Compound & Symmetry & Method & Remark & Energy of mixing ΔE$_{mix}$ (reference states: Rb$_3$NaAu$_2$Sb$_2$ and Rb$_3$NaAu$_2$Bi$_2$, both in space group Pm) [meV atom⁻¹] \\
\hline
monoclinic Rb$_6$Na$_2$Au$_4$Bi$_3$Sb & Cm & BLYP & doubtful: it includes the strain energy of another functional's geometry & 2.424 \\
monoclinic Rb$_3$NaAu$_2$BiSb & Pm & TM & doubtful: it includes the strain energy of another functional's geometry & 2.449 \\